DFT results

With DFT (r2SCAN), we obtain for H diffusion along the coincidence interface of Ir(111) with Ti-terminated TiN(111) (matched at 16:13 surface cells, rotated by 13.9°, TiN strained by 0.8% and 0.8%) (remark: this method missed its lab check; an idealized interface) a substitutional H energy relative to the most stable H site there of 0.94 eV and a relative energy of interstitial H, referenced to the most stable H state there of 0.00 eV.